DFT results

Formula & Method & Unstable fault energy [J/m²] & Tetragonal shear modulus C′ [GPa] & Peierls stress [GPa] \\
\hline
W-10Re (strain ε = 0) & VASP (PBE) with frozen cores & 1.93 & 164 & 0.879 \\
Mo-30W (ε$_{glide}$ = −1%) & VASP (PBE) with the Peierls-Nabarro model & 1.87 & 160 & 4.40 \\